Computed values

orthorhombic AlYGeO5 in Pbam by r2SCAN → density 5.27 g/cm³, energy above competing phases -19 meV/atom, cohesive energy 6.24 eV/atom
rhombohedral Y4C2PI in R-3m by r²SCAN+rVV10 → density 5.25 g/cm³, energy above competing phases -2 meV/atom, cohesive energy 5.80 eV/atom